{"formula": "InMe3 adsorbed on bare monoclinic WO3(001)", "case": "0.92 intact molecules per nm²", "xc": "ωB97M-V//r2SCAN+rVV10", "remark": "not checked against measurements; partly dissociated, with a bond stretched by over 18%; at best metastable, as a reacted form is lower in r2SCAN+rVV10", "adsorption energy (negative if bound) [eV]": -0.95}
{"formula": "C", "sg": "Fd-3m, No. 227", "case": "substitutional vanadium impurity, charge 0, spin 1/2, about D2d symmetry, nucleus: V with 12 C at 1.81 to 2.58 Å, part of the defect and with the most spin", "xc": "DD-PBE0 on HSE06 geometries", "remark": "transition-metal guests' couplings missed their lab check; the orbital term is left out, and may be large", "axial ⁵¹V hyperfine coupling b (A∥ = a + 2b) [MHz]": -86.8}
{"formula": "[CrI(H2O)5]²⁺ in aqueous solution", "case": "spin-3/2 octahedral complex", "xc": "ωB97M-V/SMD//B3LYP-D4 with no outer waters", "HOMO energy [eV]": -9.338, "LUMO energy (may be a diffuse state) [eV]": -1.231, "continuum solvation energy [kJ/mol]": -970.0, "dipole moment (about the center of mass) [D]": 20.42}
{"formula": "bare Cu(111)", "case": "surface Cu atom (bonded to 9 Cu, and to N of the adsorbate; 0.2 Å above the adsorbate-free surface's top heavy atom) beside intact adsorbed (3-dimethylaminopropyl)dimethylindium, coverage 1.14 per nm²", "xc": "r2SCAN on r2SCAN+rVV10 geometries", "remark": "partly dissociated, with a bond stretched by over 18%; at best metastable, as a reacted form is lower", "Bader charge of Cu (ground state) [e]": 0.16, "Bader charge of Cu (with the core hole, counting its charge) [e]": 0.66}
{"formula": "CO on the GaN(0001) surface with three F atoms per four top-layer Ga", "case": "0.95 intact molecules per nm²", "xc": "r2SCAN+rVV10", "remark": "the slab has an unscreened polarization field", "deformation energy of the surface [eV]": 0.31, "deformation energy of the adsorbate [eV]": 0.01, "interaction energy of the deformed adsorbate and surface [eV]": -1.31, "nonlocal dispersion term of the adsorption energy [eV]": -0.14, "zero-point energy change on adsorption [eV]": 0.07, "highest harmonic wavenumber of the adsorbate [cm-1]": 2288}
{"formula": "diamond cubic Si", "sg": "Fd-3m", "case": "Au on Si's site next to Sb on Si's site, in its lowest form at each charge", "xc": "DFT (r2SCAN)", "remark": "the spin is unsure", "lowest principal value of the elastic dipole (positive if it expands the crystal) (charge +1, Fermi level at the valence band top) [eV]": 1.8, "middle principal value of the elastic dipole (positive if it expands the crystal) (charge +1, Fermi level at the valence band top) [eV]": 9.1, "highest principal value of the elastic dipole (positive if it expands the crystal) (charge +1, Fermi level at the valence band top) [eV]": 16.5}
{"formula": "zinc-blende AlP", "case": "iron atom occupying an aluminum lattice site, neutral defect with 5 unpaired electrons", "xc": "r2SCAN + T-matrix and Boltzmann transport", "remark": "this method missed its lab check; leaves out scattering by the defect's spin or reorientation", "lattice thermal conductivity at 300 K (1e17 defects/cm³) [W/(m K)]": 106, "lattice thermal conductivity at 300 K (1e18 defects/cm³) [W/(m K)]": 105, "lattice thermal conductivity at 300 K (1e19 defects/cm³) [W/(m K)]": 97.1, "lattice thermal conductivity at 300 K (1e20 defects/cm³) [W/(m K)]": 64.4, "lattice thermal conductivity at 300 K (1e21 defects/cm³) [W/(m K)]": 26.9}
{"formula": "shorted capacitor of tetragonal (P4mm) PbTiO3 (001) between Ru(0001) electrodes", "case": "11 cation planes thick, ending in TiO2, hcp Ru strained to fit the film, abrupt single-domain model", "xc": "r2SCAN+rVV10", "remark": "not checked against measurements", "lower principal strain of the electrode to fit the film (positive if tensile) [%]": -2.2, "higher principal strain of the electrode to fit the film (positive if tensile) [%]": 1.6}
{"formula": "outward P diffusion at stepped Ir(211)", "case": "1.4 P atoms/nm², from the lowest-energy site at a depth of 2.15–4.3 Å to the lowest-energy site within 2.15 Å below the surface", "xc": "rev-vdW-DF2", "remark": "not checked against measurements; metastable, as a structure with a displaced host atom lies over 1 eV lower; the saddle leads to a state with a displaced host atom; not the effective barrier, as the route passes a lower minimum that would trap the atom", "energy of the saddle point relative to the starting site (without zero-point energy) [eV]": 0.11}
{"formula": "substitutional Zr at the Si site 1.4 Å below the Si-terminated (011) surface of MnP-type RhSi", "case": "axes chosen so that b < a < c", "xc": "r2SCAN+rVV10 on rescaled rev-vdW-DF2 geometries", "remark": "the same calculation in rev-vdW-DF2 missed its lab check on pure metals; a whole plane shifted sideways, so it may depend on the slab's size", "substitution energy (Zr taken from solid Zr, Si returned to solid Si) [eV]": 1.33}
{"formula": "bare monoclinic HfO2(001)", "case": "F atom (bonded to Hf of the surface) of reacted F2 (split into 2 × F (on Hf)), coverage 0.95 per nm²", "xc": "r2SCAN ΔSCF on r2SCAN+rVV10 geometries", "remark": "not checked against measurements; the surface is metastable, as it has a lower form; other products may be lower", "core-level F 1s binding-energy shift (relative to F bonded to F in gaseous F2) [eV]": -6.82, "initial-state part of the F 1s shift (relative to F bonded to F in gaseous F2) [eV]": -3.90, "final-state (screening) part of the F 1s shift (relative to F bonded to F in gaseous F2) [eV]": -2.92}
{"formula": "quartz (SiO2)", "sg": "P3221, No. 154", "case": "aluminum atom occupying a silicon lattice site adjacent to potassium at an interstitial site, charge +1, spin 1/2, about C1 symmetry, nucleus: Al with 4 O at 1.68 to 1.79 Å, part of the defect, 1.79 Å from the atom with the most spin", "xc": "DD-PBE0 on HSE06 geometries", "remark": "HSE06, which gave the structure, may spread the hole too far", "quadrupole coupling eQVzz/h of ²⁷Al [MHz]": 14.5, "net spin on the atom (in its Voronoi cell) [electrons]": -0.015}
{"formula": "InP", "case": "oxygen atom occupying a phosphorus lattice site adjacent to a silicon atom occupying an indium lattice site, charge +1, spin 1/2, about Cs symmetry, nucleus: In with 1 O at 2.27 Å and 3 P at 2.55 to 2.65 Å, 4.02 Å from the atom with the most spin", "xc": "DD-PBE0 on HSE06 geometries", "remark": "this charge is never the stable one", "net spin on the atom (in its Voronoi cell) [electrons]": 0.047}
{"formula": "amorphous InGaZnO4 with 6.9 OH per nm²", "case": "band of the skeletal bend at N bonded to two C and Si (mixed with the torsion of CH3 bonded to C; skeletal bend at CH2 bonded to C and N; the 3rd highest in wavenumber of 3 such; one mode per cell) at the reacting site before the step O-SiH2(NEt2)* + H2O → O-SiH2(OH)* + HNEt2 (earlier: SiH2(NEt2)2 binds at O-H and loses NEt2 as HNEt2), 1.2 nm² cell", "xc": "DFT (PBEsol)", "remark": "not checked against measurements; one small patch, and a learned potential made the glass", "infrared intensity (per cell, field normal to the surface) [km/mol]": 0.0}
{"formula": "amorphous In-Ga-Zn oxide (In:Ga:Zn = 2:1:2)", "case": "O atom (bonded to 2 In and 2 Zn; 2.80 Å from the defect) at an O vacancy (charge +2; the missing O was bonded to 2 In, 1 Ga and 1 Zn; nearest metals Ga at 2.1 Å, Zn at 2.4 Å, In at 2.4 Å, In at 2.7 Å and Ga at 3.0 Å)", "xc": "DFT (r2SCAN)", "remark": "not checked against measurements; a learned potential made the glass; includes a lasting rearrangement of the glass; without the cell's charged background, about 0.2 eV higher per unit of positive charge; with the core hole its sign may differ", "initial-state O 1s binding-energy shift (relative to its element's mean in the defect-free film) [eV]": 0.25, "initial-state O 1s binding-energy shift (relative to the same atom without the defect) [eV]": 0.21}
{"formula": "Re", "sg": "P63/mmc", "case": "free-standing 0.65 nm diameter [0001] nanowire, 10 atoms per repeat", "xc": "PBEsol + non-self-consistent spin-orbit coupling on rescaled r2SCAN geometries", "density of states at the Fermi level [states/(eV atom)]": 0.944}